Simulation summary

When Bi (phase not stated) is measured, the mean surface energy is 0.5 J/m² (513 K).
Q: What does GGA-PBE give for the (11-20) surface of rhombohedral Bi (space group R-3m) (11.5 Å film)?
A: The surface formation energy is 0.36 J/m².

Task: estimate the EAM (force field) result for the (11-20) surface of NiAl7 (space group P-6m2) (4.2 Å film).
Answer: surface formation energy 1.19 J/m²

Task: estimate the GGA-PBEsol result for the (110) facet of Heusler AlMn2V (space group Fm-3m) (10.1 Å thick film) (remark: doubtful).
Answer: surface formation energy 2.79 J/m²

Q: What does LAK give for the (010) facet of orthorhombic magnesium silicon nitride (space group Pna2_1) (16.2 Å thick film) (remark: doubtful: it includes the strain energy of another functional's geometry)?
A: The surface formation energy is 2.13 J/m².

Task: estimate the GGA-PBE result for the (0001) surface of ilmenite-type ZnSnO3 (space group R-3) (9.5 Å film).
Answer: surface formation energy 0.34 J/m²

Q: What does GGA-PBE give for the (001) surface of AuIn2Sn2 (space group C2/m) (6.4 Å film)?
A: The surface formation energy is 0.29 J/m².

Task: estimate the MACE-MPA-0 (machine-learned potential) result for the (010) facet of TiGeO4 (space group Cmmm) (9.6 Å thick film).
Answer: surface formation energy 0.94 J/m²

Task: estimate the GGA-PBE result for the (10-11) facet of NiFe2 (space group P-3m1) (7.9 Å thick film) (remark: doubtful: it includes the strain energy of another functional's geometry).
Answer: surface formation energy 2.28 J/m²